| Formula | Space group | Case | Method | Result |
|---|---|---|---|---|
| Hf2IrSi4Ti | Pm, No. 6 | -1.5% uniaxial strain along [010] | r2SCAN | longest Ti–X distance (X = first-shell neighbor) 2.827 Å; average lateral strain 0.613 % |
| BaSrTi2O6 | Amm2 | +0.5% biaxial strain in the (010) plane | PBEsol | longest Ti–X distance (X = first-shell neighbor) 2.089 Å; perpendicular strain ε⊥ along the (010) normal -0.236 % |
| strontium titanium trioxide (SrTiO3) | Imma, No. 74 | -1.5% uniaxial strain along [100] | PBEsol | longest Ti–X distance (X = first-shell neighbor) 1.960 Å; average lateral strain 0.360 % |
| Si8TaTi6Zr | Pmm2, No. 25 | at 8 GPa | r2SCAN | longest Ti–X distance (X = first-shell neighbor) 2.963 Å; dilatation ΔV/V -5.328 % |